Simulation summary

Calculations on a surface Ir atom (bonded to 9 Ir, and to P of the adsorbate; 0.1 Å above the adsorbate-free surface's top heavy atom) beside intact adsorbed PH3 on bare (111)-oriented iridium surface (areal coverage of 0.98 per square nanometer) with r2SCAN on r2SCAN+rVV10 geometries (remark: at best metastable, as a reacted form is lower) yield an initial-state Bader charge of Ir (no core hole) of -0.17 e and a final-state partial charge on Ir from Bader analysis, including the charge of the core hole of -0.31 e.